DFT results

Calculations on CsCl-type FeAl (110) (8.1 Å film) with PBE+rVV10L (remark: doubtful: it includes the strain energy of another functional's geometry) yield an E_surf of 2.21 J/m^2.

Calculations on the (110) surface of Ti4CN3 (space group P4/mmm) (6.4 Å film) with DFT (LDA) (remark: doubtful: it includes the strain energy of another functional's geometry) yield an E_surf of 1.89 J/m^2.

With DFT (LDA), we obtain for a neutral O monovacancy (next to 3 Al and 1 Cu) in ScCu2AlO4 (space group P-3m1) (32-atom cell, from the pure elements) (remark: doubtful: it includes the strain energy of another functional's geometry) a defect formation enthalpy ΔHf of 6.02 eV.

Calculations on ScSiGeNbO8 (space group I-4m2) with DFT-PBEsol yield a mean high-frequency relative permittivity of 4.866, a mean long-wavelength refractive index of 2.206 and an optical anisotropy Δn (ne − no) of 0.076.

Calculations on a freestanding sheet of MnFeSe2 (space group P-4m2) (4 layers) with DFT-PBE (remark: doubtful) yield a vacuum work function of 4.46 eV.

Calculations on P substituting for Se in Na4Au2CSe (space group Amm2) (1 in 4) with DFT-PBEsol (remark: doubtful) yield a near-Fermi-level density of states (DOS, window half-width ≈ 0.4 eV) of 0.157 states/eV per atom.

Calculations on rock-salt PbSe (001) (12.2 Å film) with DFT-PBE yield a conduction band minimum below the vacuum level of 3.32 eV. In the lab, PbSe (Fm-3m) shows an electron affinity of 4.2 eV.

Calculations on a neutral As monovacancy in C2As2Te (space group P-3m1) (35-atom cell, from the pure elements) with rSCAN (remark: doubtful: it includes the strain energy of another functional's geometry) yield a defect formation enthalpy ΔHf of 2.39 eV.